Calculated properties

Within RPBE//r²SCAN+rVV10, the etch step (*O)2SiF2 + Cl(g) → (*O)SiClF2 + *O• (Cl• breaking the Si-O back bond, from the Si side; once the site has reacted with 1 HF) on α-cristobalite SiO2(101) with an F coverage of 4.9 nm⁻² (in-plane supercell area: 1.63 nm2) (remark: not checked against measurements; without the halogen atom's spin-orbit coupling) is found to have an initial-state adsorption energy E_ads (negative values indicate binding) of 0.13 eV and a ΔE_rxn (separated reactants → product) of 0.84 eV.